First-principles data

As1 Nb1 P1 Ta1(010) surface (space group Imm2, #44), slab thickness = 3.4 Å by PET-OMat-S (machine-learned potential) => surface energy 1.8 J/m²